DFT results

SnTe2 (space group P63mc), Bi substituting for Sn, 1 in 8 | MACE-MPA-0 (machine-learned potential) (remark: doubtful: it includes the strain energy of another functional's geometry) | substitution energy: 0.05 eV
AgSn₅ (space group Fmmm, no. 69), In_{Ag}, substitution level 1/4 | r²SCAN (remark: doubtful: this method may have relaxed the cell to another structure than the given one) | density of states within about 0.4 eV of the Fermi level: 0.458 states/eV per atom
Pt₃ZnSb₂ (space group Cmcm, no. 63) | HSE12+SOC | volume: 19.1 Å³ per atom
InGa₃Al₂N₆ (space group P2, no. 3), neutral In_{Ga} (site 1 of 2), pure-element reservoirs, 24-atom supercell | r²SCAN | formation energy: 1.58 eV
NdSeF (space group P4/nmm) | TM | net magnetic moment: 1.00 μB per atom
LaIrAs2 (space group R-3m), (11-20) surface, 6.1 Å film | PBEsol | density of states within about 0.2 eV of the Fermi level: 0.651 states/eV per atom
Y₅Sb₃ (space group P6₃/mcm, no. 193) | r2SCAN+SOC | density of states within about 0.4 eV of the Fermi level: 0.720 states/eV per atom
FeCo₂NiSe₆ (space group R3, no. 146) | PBEsol+DMFT | largest lasting moment of a d shell in the paramagnet: 0.433 μB | largest instantaneous moment of a d shell: 1.736 μB